DFT results

formula & symmetry & case & expt. & functional & result \\
\hline
tetragonal carbon diselenide & P4₂/mnm & at a pressure of 1 GPa & - & r2SCAN+D3(BJ) & V/N 27.1 A^3/atom \\
Ni3Sn-type Ti₃In & - & under biaxial strain of +1% in the (0001) plane, other dimensions fixed & - & r2SCAN & mean nearest-neighbour (NN) spacing 2.938 angstrom; shortest bond length from Ti to its first coordination sphere 2.934 angstrom; distance from titanium to the furthest atom in its first coordination sphere 3.006 angstrom \\
BaSrIr2O6 & P3m1 & - & - & r2SCAN & a 5.695 angstrom; cell parameter along the c axis 5.175 angstrom; crystal density 8.057 g/cm^3; mean nearest-neighbour (NN) spacing 2.155 angstrom \\
tetragonal Ni4 Sb1 Sn1 & P4mm & - & - & HSE06 & V/N 14.2 A^3/atom \\
orthorhombic Au2 Ta1 & Immm & - & - & r2SCAN & V/N 17.2 A^3/atom \\
tetragonal iron digermanide & I4/mcm & uniaxial [100] strain of +3% & unstrained FeGe2 (I4/mcm): ordered moment = 1 μB (for Fe, 4.2 K, approximate) & r2SCAN & spin polarization near the Fermi level -0.83 %; highest spin magnetic moment among all atomic sites 2.120 μ_B; strain energy 8.478 meV/atom; applied uniaxial stress (σ > 0 for tension) 6.491 GPa \\
trigonal La1 O6 Os1 Sb1 & P312 & - & - & PBEsol & formation energy from the elements -1.92 eV per atom \\
B2 VRu & Pm-3m & at 8 GPa & VRu (CsCl type, Pm-3m) at ambient pressure: band gap = 0 eV (a metal, no gap) & r2SCAN & theoretical energy band gap 0.00 eV \\
monoclinic Br6 Mn1 Ru1 & C2/m & - & - & mBEEF & average DOS within approximately ±0.2 eV of the Fermi level 0.340 states/eV per atom; spin polarization near the Fermi level -1.14 %; highest spin magnetic moment among all atomic sites 4.452 μ_B \\
InAl6P7 & R3m & +1% uniaxial strain along [11-20] & - & PBEsol & V/N 21.2 A^3/atom \\
monoclinic Se1 Te2 Ti3 & C2/m & - & - & BEEF-vdW & V/N 22.8 A^3/atom \\
InTe2 & P-3m1 & - & - & PBEsol & V/N 29.4 A^3/atom \\
tetragonal copper(II) sulfate & I4̄ & - & CuSO4 (Pnma): ordered moment = 0.83 μB (for Cu, 4.2 K) & HSE06 & highest spin magnetic moment among all atomic sites 0.782 μ_B \\
Sc2ZrNiCu2Ga3 & Imm2 & - & - & SevenNet-0 (machine-learned potential) & VRH shear modulus G 19.69 GPa; aggregate Young's modulus Y (VRH) 55.70 GPa; Γ-point frequency of the computational cell's topmost phonon branch 214.3 1/cm; total-energy difference E − E(ordered Amm2) 0.648 meV/atom; Poisson's ratio (Hill) 0.414; polycrystalline longitudinal elastic wave velocity vl 4.542 km s⁻¹ \\
orthorhombic Mo1 S8 V2 & Cmm2 & - & - & PET-OMAD-S (machine-learned potential) & V/N 26.2 A^3/atom \\
orthorhombic ordered Sc₄As₀.₅P₀.₅Bi₃ & Immm & biaxially strained by -1% in the (100) plane & - & r2SCAN & V/N 24.9 A^3/atom \\